First-principles data

v2-sregTM predicts that HfAuAl (P63/mmc) has a computed VBM–CBM gap of 0.00 eV. PBEsol gives ordered Ga₀.₂₅Al₀.₇₅As₀.₂₅P₀.₅Sb₀.₂₅ (Amm2, No. 38) a speed of sound (longitudinal, polycrystalline) of 5.780 km s⁻¹, a S-wave velocity of the polycrystalline material of 3.263 km s⁻¹ and a θ_D from elastic constants of 380.0 K.